DFT results

DFT (r2SCAN) predicts that LiYOSe (space group R3m) has an electron effective mass of 0.48 m_e.
r²SCAN+rVV10 gives FeGeRuZr (space group F-43m, No. 216) (remark: doubtful) an electron effective mass of 0.78 m_e.
r²SCAN+D3(BJ)-ATM gives KLuRuH6 (space group F-43m) an electron effective mass of 0.70 m_e.
SCAN predicts that scandium orthotantalate (space group I-4m2, No. 119) (remark: doubtful) has an electron effective mass of 0.51 m_e.
MS0 gives ORbTl (space group R3m, No. 160) an electron effective mass of 0.29 m_e.
DFT (LDA) gives Rb2K2Ag2AsP (space group Pm) an electron effective mass of 0.33 m_e.
vdW-DF-cx predicts that NaLiCdSnTe4 (space group I-4) (remark: doubtful) has an electron effective mass of 0.24 m_e.
AM05 predicts that CaAcGaO4 (space group I4mm) has an electron effective mass of 0.56 m_e.
LMBJ gives Ag2CdSeSnTe3 (space group Cm, No. 8) an electron effective mass of 0.10 m_e.
HSEsol gives Li2GeSSe2 (space group Imm2) an electron effective mass of 0.37 m_e.
DFT (r2SCAN) gives CdHgZn2Se4 (space group Cm) an electron effective mass of 0.08 m_e.
DFT (r2SCAN) gives PbCdSSe (space group C2/m) (remark: doubtful) an electron effective mass of 0.23 m_e.